Calculated properties

| formula | symmetry | case | method | remark | result | experimental value |
|---|---|---|---|---|---|---|
| BaSnF6 | R-3m | -2% uniaxial strain parallel to [11-20] | GGA-PBEsol | - | lowest optical phonon at the zone centre (negative if imaginary) -46.93 cm⁻¹; mean electronic relative permittivity 2.439; long-wavelength refractive index (mean over directions) 1.562 | - |
| BeO | I4/m | +4.5% biaxial strain in the (001) plane | GGA-PBEsol | - | calculated smallest direct gap 5.766 eV | unstrained BeO (bromellite, P63mc): band gap 10.2 eV |
| In4Al2AsSb5 | P3m1 | +1% biaxial strain in the (0001) plane | r²SCAN | - | lowest optical phonon at the zone centre (negative if imaginary) 25.93 cm⁻¹ | - |
| La2GaFeO6 | R-3 | - | GGA-PBEsol | not the ground state | formation energy -2.58 eV per atom | - |
| FeAlGe | P4/nmm | - | GGA-PBEsol | - | volume 14.0 Å³ per atom | - |
| ScZrCoZn | P4mm | - | HSE | - | volume 17.8 Å³ per atom | - |
| IrPdSi2 | Pmc21 | - | TM | - | formation energy -0.70 eV per atom | - |
| Al2S2Te | C2/m | - | r2SCAN+D3(BJ) | - | formation energy -0.97 eV per atom | - |
| ZrS2 | Pca21 | - | GGA-PBEsol | - | lowest optical phonon at the zone centre (negative if imaginary) 86.09 cm⁻¹ | - |
| Mg3Pt6Co2Ni | C2/m | - | r²SCAN | - | volume 14.3 Å³ per atom | - |
| CTiV | P3m1 | 1 + 1 superlattice | TM | - | density of states within about 0.4 eV of the Fermi level 0.834 states/eV per atom | - |
| zinc-blende BP | F-43m | -1.6% uniaxial strain parallel to [001] | GFN1-xTB (tight binding) | - | lowest optical phonon at the zone centre (negative if imaginary) 789.9 cm⁻¹ | - |
| ScLaZnIn | F-43m | - | r²SCAN | - | phonon-limited resistivity at 300 K 60.1 μΩ cm | - |
| Li5InO4 | C2/m | - | r2SCAN+D3(BJ)-ATM | doubtful: it includes the strain energy of another functional's geometry | formation energy -1.92 eV per atom | - |
| Ga3PAsSb | Cm | same cell size and shape as Al3PAsSb | evGW0@r2SCAN | - | calculated smallest direct gap 1.343 eV | - |
| GeSn2S3Se3 | R3 | - | r2SCAN+D3(BJ) | without LO-TO splitting | highest zone-center phonon 334 cm⁻¹ | - |
| ScZr3 | Pmm2 | - | r²SCAN | - | phonon-limited resistivity at 300 K 58.0 μΩ cm | - |
| Mn2InGe | I4mm | - | AM05 | doubtful: it includes the strain energy of another functional's geometry | formation energy 0.22 eV per atom | - |
| AgCuAl2O4 | P-6m2 | biaxial ε∥ = +0.5%, (0001) plane | HSE | - | calculated smallest direct gap 3.589 eV | - |
| MgPd3Ag2 | P-3m1 | - | WC | doubtful: it includes the strain energy of another functional's geometry | formation energy -0.31 eV per atom | - |
| TaTiW2 | Imm2 | - | GGA-PBEsol | - | lowest optical phonon at the zone centre (negative if imaginary) 130.4 cm⁻¹; electron-phonon coupling constant λ 0.456; electrons' mean free path at 300 K 6.293 nm | - |
| Sc3GeTe2 | P-3m1 | - | PET-OMAD-S (machine-learned potential) | without LO-TO splitting | highest zone-center phonon 247 cm⁻¹ | - |
| CsVTe3 | C2221 | on the lattice of CsVSe3 | r²SCAN | - | lowest optical phonon at the zone centre (negative if imaginary) 40.03 cm⁻¹ | - |
| RbKPtC2 | P3m1 | - | LDA | - | volume 23.2 Å³ per atom | - |